Task: estimate the r2SCAN meta-GGA result for Ba<sub>2</sub>CuAu<sub>3</sub>Ge<sub>4</sub> (P-4m2).
Answer: wavelength (dip in reflectance) 500 nm and reflectance (dip in reflectance) 39 %

Q: What does r2SCAN meta-GGA give for Ba2GeSi2 (C2/m)?
A: The plasma frequency is 2.78 eV, the rms Fermi velocity is 4.74 ×10⁵ m/s, the resistivity times mean free path is 32.6 ×10⁻¹⁶ Ω m², the lowest plasma frequency is 1.83 eV, the highest plasma frequency is 3.84 eV and the resistivity times mean free path along best axis is 19.0 ×10⁻¹⁶ Ω m².

Q: What does r2SCAN meta-GGA give for HfZrS<sub>3</sub> (C2/m)?
A: The volume is 20 Å³/atom.

Q: What does r²SCAN+rVV10 give for LiSrPuBr6 (P-31c)?
A: The volume is 32 Å³/atom.

Task: estimate the r2SCAN meta-GGA result for ordered Hf<sub>0.5</sub>Ti<sub>0.5</sub>In (P4/mmm).
Answer: permittivity at 633 nm (ε1) 1.1 and permittivity at 633 nm (ε2) 18

Task: estimate the r2SCAN meta-GGA result for Ni<sub>2</sub>RhPt (P4/mmm).
Answer: site moments (Ni) 1.00 μB, site moments (Rh) 0.97 μB and site moments (Pt) 0.32 μB

Q: What does r²SCAN + spin-orbit coupling give for RbNaCa2Cl6 (R3)?
A: The valence spin splitting is 44 meV, the valence spin splitting coefficient α is 0.27 eV Å and the conduction spin splitting is 0.00 meV.

Q: What does r²SCAN+rVV10 give for C<sub>11</sub>H<sub>12</sub>ClN<sub>3</sub>S<sub>2</sub> (P-1)?
A: The electron mass (at 14° from [10−1]) is 2.3 m_e, the electron mass (at 15° from the normal to the ac plane) is 11 m_e and the electron mass (at 10° from [101]) is 17 m_e.

Task: estimate the r²SCAN+rVV10 result for ordered Rb<sub>0.5</sub>K<sub>0.5</sub>GaCl<sub>4</sub> (R-3).
Answer: electron mass (in the ab plane) 0.56 m_e and electron mass (along c) 0.71 m_e

Task: estimate the r2SCAN meta-GGA result for ScNi<sub>4</sub> (C2/m).
Answer: nearest neighbours (Ni–Ni) 2.34 Å and nearest neighbours (Sc–Ni) 2.70 Å

Task: estimate the r2SCAN meta-GGA result for V<sub>2</sub>ReRu (P4/mmm).
Answer: unscreened plasma energy of free electrons 5.34 eV, least unscreened plasma energy over polarisations 4.96 eV, lowest plasmon 11.84 eV, sunlight absorbed by an opaque piece 37 %, daylight through a 10 nm film 13 % and width of hyperbolic range 0.00 eV

Q: What does r2SCAN meta-GGA give for Ba<sub>2</sub>Pd<sub>3</sub>PtIn<sub>4</sub> (P-4m2)?
A: The unscreened plasma energy of free electrons is 4.21 eV, the least unscreened plasma energy over polarisations is 2.93 eV, the lowest plasmon is 10.19 eV, the plasmonic quality −ε1/ε2 at 633 nm is 0.81, the sunlight absorbed by an opaque piece is 34 % and the daylight through a 10 nm film is 40 %.

Q: What does r2SCAN meta-GGA give for MgCu5In7 (Imm2)?
A: The interband ε2 (0.5 eV) is 169, the interband ε2 (0.75 eV) is 124, the interband ε2 (1 eV) is 78, the interband ε2 (1.25 eV) is 57, the interband ε2 (1.5 eV) is 42 and the interband ε2 (2 eV) is 22.

Q: What does HSE06 hybrid DFT give for Ni(SCN)<sub>2</sub> (C2/m)?
A: The calculated least direct gap is 3.18 eV.

Task: estimate the r2SCAN meta-GGA result for Ca<sub>3</sub>Ag<sub>2</sub>Zn<sub>9</sub> (Immm).
Answer: mean Bader basin volume (Ca) 14.0 Å³, mean Bader basin volume (Ag) 22.2 Å³ and mean Bader basin volume (Zn) 19.2 Å³

Q: What does r2SCAN meta-GGA give for Ti<sub>4</sub>Fe (I4/mmm)?
A: The interband ε2 (0.5 eV) is 83, the interband ε2 (0.75 eV) is 66, the interband ε2 (1 eV) is 34, the interband ε2 (1.25 eV) is 20, the interband ε2 (1.5 eV) is 23 and the interband ε2 (2 eV) is 25.

Task: estimate the r²SCAN+U result for NaCuF3 (P21/c).
Answer: energy above hull 0.0 meV/atom and density 4.11 g/cm³

Q: What does HSE06 hybrid DFT give for NiRhF6 (Fm-3m)?
A: The calculated band gap is 2.0 eV.

Task: estimate the r2SCAN meta-GGA result for Mn<sub>2</sub>Pd<sub>6</sub>Sb (C2/m).
Answer: plasma frequency 3.48 eV, rms Fermi velocity 3.49 ×10⁵ m/s, resistivity times mean free path 15.7 ×10⁻¹⁶ Ω m², lowest plasma frequency 3.08 eV, highest plasma frequency 3.88 eV and resistivity times mean free path along best axis 13.7 ×10⁻¹⁶ Ω m²

Task: estimate the HSE06 hybrid DFT result for Ba<sub>2</sub>BiNiO<sub>6</sub> (Fm-3m).
Answer: calculated band gap 0.0 eV

Q: What does r2SCAN meta-GGA give for CaYNi<sub>10</sub> (Pmmm)?
A: The states at the Fermi level per eV per atom of its element (Ca 3d) is 0.15, the states at the Fermi level per eV per atom of its element (Y 4d) is 0.25 and the states at the Fermi level per eV per atom of its element (Ni 3d) is 0.74.

Q: What does r²SCAN+rVV10 give for C12H24N6O6S4 (P-1)?
A: The hole mass (at 2° from a) is 5.5 m_e.

Task: estimate the r2SCAN meta-GGA result for YbPtP (P-6m2).
Answer: absorption of a small sphere in water (400 to 700 nm) 23 μm²/μm³ and absorption of a small sphere in water (700 to 1350 nm) 5.8 μm²/μm³

Q: What does r2SCAN meta-GGA give for Sc<sub>2</sub>AuSi<sub>3</sub> (Fmmm)?
A: The plasma frequency is 2.77 eV, the rms Fermi velocity is 3.94 ×10⁵ m/s, the resistivity times mean free path is 27.2 ×10⁻¹⁶ Ω m², the lowest plasma frequency is 2.54 eV, the highest plasma frequency is 2.91 eV and the resistivity times mean free path along best axis is 24.4 ×10⁻¹⁶ Ω m².

Task: estimate the r2SCAN meta-GGA result for Ti<sub>2</sub>Pd<sub>9</sub>Pt (P4/mmm).
Answer: states at the Fermi level 0.70 per eV per atom

Task: estimate the r2SCAN meta-GGA result for W2Co3Ir3 (Pm).
Answer: states at Fermi level with spin-orbit coupling 0.50 per eV per atom and cohesive energy with spin-orbit coupling 6.19 eV/atom

Q: What does r2SCAN meta-GGA give for Mg<sub>2</sub>PdAu<sub>2</sub> (C2/m)?
A: The formation energy is -0.6 eV/atom.

Q: What does r2SCAN meta-GGA give for Mg<sub>11</sub>Ni<sub>4</sub>In<sub>9</sub> (Cmmm)?
A: The mean Bader charge (Mg) is 1.49 e, the mean Bader charge (Ni) is -1.67 e and the mean Bader charge (In) is -1.08 e.

Task: estimate the r²SCAN+U result for CaV<sub>4</sub>O<sub>8</sub> (Cm).
Answer: mean Bader basin volume (Ca) 13.8 Å³, mean Bader basin volume (V) 7.4 Å³ and mean Bader basin volume (O) 12.8 Å³

Q: What does r²SCAN+U+rVV10 give for Rb<sub>3</sub>V<sub>2</sub>Cl<sub>9</sub> (P6<sub>3</sub>/mmc)?
A: The nearest neighbours (V–Cl) is 2.30 Å and the nearest neighbours (Rb–Cl) is 3.47 Å.

Q: What does r2SCAN meta-GGA give for Co2AlSi (P4/mmm)?
A: The magnetisation is 0.33 T and the spin polarisation at Fermi level is 53 %.

Q: What does r2SCAN meta-GGA give for Rb<sub>3</sub>ReO<sub>5</sub> (P3<sub>1</sub>21)?
A: The nearest neighbours (Re–O) is 1.79 Å and the nearest neighbours (Rb–O) is 2.77 Å.